When Y2PtCd (Fm-3m) is calculated with PBEsol (remark: without LO-TO splitting), the highest phonon wavenumber at q = 0 (without LO–TO splitting) is 163 cm-1. In experiments on unstrained CdS (sphalerite, F-43m), the band gap is 2.4 eV. We ran r2SCAN+D3(BJ) on hawleyite (cadmium sulfide) (-2% uniaxial strain parallel to [001]) and found that its calculated lowest direct band-gap energy E_dir is 1.499 eV. We ran GFN1-xTB (tight binding) on SnSi3Ge6 (Cm) and found that its mean atomic volume is 24.3 Å³ per atom. We ran vdW-DF3-opt1 on RbK4AuSb2 (R-3m) and found that its calculated lowest direct band-gap energy E_dir is 1.228 eV. When Na2Fe2OTe2 (I4/mmm) is calculated with HSE06, the mean atomic volume is 20.5 Å³ per atom. When TiRhCu (C2/c) ((010)-plane biaxial strain: +4.5%) is calculated with r2SCAN+D3(BJ)-ATM, the mean atomic volume is 14.5 Å³ per atom. When Ca4Bi6O13 (Amm2) is calculated with PBEsol, the mean atomic volume is 16.0 Å³ per atom. We ran r2SCAN on ThCr2Si2-type SrCo2Si2 (biaxially strained by +1% in the (001) plane, cell otherwise fixed) and found that its electronic density of states near the Fermi level (within about 0.2 eV) is 0.393 states/eV per atom, its strain energy is 2.970 meV atom⁻¹ and its avg. in-plane stress (+ = tension) is 2.728 GPa.